Compound; Case; Functional; Result
intermediate in the aqueous cleavage of the Hf-N bond of HfF3-NHHf(OH)3 (a cluster model of the oxidised surface of a nitride of Hf) by F⁻; "3 further explicit waters, etchant at 1 mol/L, a path on which the metal first binds the new group; at this point: with the bond whole and a new group other than water on the metal"; ωB97M-V/SMD//B3LYP-D4; "Wiberg index of the scissile Hf–N bond to the leaving group 0.44; central Hf atomic charge (IAO) 1.83 e; IAO charge on the leaving N -1.01 e; Hf–O Wiberg index for the newly created bond 0.61"
the first transition state in the aqueous cleavage of the Hf-N bond of HfF3-NHHf(OH)3 (a cluster model of the oxidised surface of a nitride of Hf) by HF with H3O⁺; "3 further explicit waters, etchant at 1 mol/L, its parts already together, a path on which the metal first binds the new group; at this point: Hf-F forms"; ωB97M-V/SMD//B3LYP-D4; "Wiberg index of the scissile Hf–N bond to the leaving group 0.48; central Hf atomic charge (IAO) 1.89 e; IAO charge on the leaving N -0.96 e; Wiberg bond index (WBI) for the incipient Hf–F bond 0.08"